DFT results

At the DFT (PBEsol) level, a neutral Ge vacancy in AgRhGeS4 (Imma) (28-atom cell) (remark: doubtful: the moment doesn't fit the electron count, so bands are partly filled on this k-mesh) shows a net spin moment of the cell of 0.521 μB and a largest spin moment on one atom of 0.079 μB. According to DFT (PBEsol), a neutral Ti-on-Rh antisite defect (Ti_Rh) in Ti2Fe2IrRhAl2 (#115) (32-atom cell) has a net spin moment of the cell of 1 μB and a largest spin moment on one atom of 0.430 μB. At the DFT (PBEsol) level, a Ti dopant on a vanadium site (Ti_V) (site 1 of 2) in BaV2O6 (#21) (1 in 6) shows a net spin moment of the cell of 1 μB and a largest spin moment on one atom of 0.388 μB. At the TASK level, a N dopant on an O site (N_O) (site 3 of 4) in Rb4CuSi2O7 (#2) (1 in 14) shows a net spin moment of the cell of 2.981 μB and a largest spin moment on one atom of 0.639 μB. At the hybrid DFT (HSE06) level, a N dopant on an O site (N_O) (4-fold site) in GdNiO3 (#62) (1 in 24) (remark: doubtful) shows a net spin moment of the cell of 63 μB. According to DFT (PBEsol), a neutral vacant Mg site (Va_Mg) in ordered Mg0.5Hg0.5S (#122) (40-atom cell) (remark: doubtful: the moment doesn't fit the electron count, so bands are partly filled on this k-mesh) has a net spin moment of the cell of 1.122 μB and a largest spin moment on one atom of 0.115 μB. At the DD-r2SCANH level, a neutral F interstitial in MoO3 (Pnna) (32-atom cell) (remark: doubtful) shows a net spin moment of the cell of 0.000 μB and a largest spin moment on one atom of 0.166 μB. At the DFT (r2SCAN) level, a neutral Nb interstitial in TaNbO5 (P2/m) (28-atom cell) (remark: doubtful: the moment doesn't fit the electron count, so bands are partly filled on this k-mesh) shows a net spin moment of the cell of 1.573 μB and a largest spin moment on one atom of 0.595 μB. According to MS-PBEl, a neutral Ga-on-Ti antisite in TiGaF5 (C2/c) (28-atom cell) has a net spin moment of the cell of 1.001 μB and a largest spin moment on one atom of 0.461 μB. According to DFT (PBEsol), a Ta dopant on a Ti site (Ta_Ti) in Sr2HfTiO6 (#12) (1 in 4) (remark: doubtful) has a net spin moment of the cell of 0.382 μB and a largest spin moment on one atom of 0.083 μB. At the PBEsol+SOC level, C substituting for N (site 1 of 4) in Ba2TaN3 (C2/c) (1 in 12) shows a net spin moment of the cell of 1.004 μB, a largest spin moment on one atom of 0.223 μB and a largest orbital moment on one atom, in size of 0.002 μB. At the BLYP+D3 level, a N dopant on an O site (N_O) (next to 1 Zn) in Sr2ZnO3 (#71) (1 in 15) shows a net spin moment of the cell of 1 μB and a largest spin moment on one atom of 0.704 μB.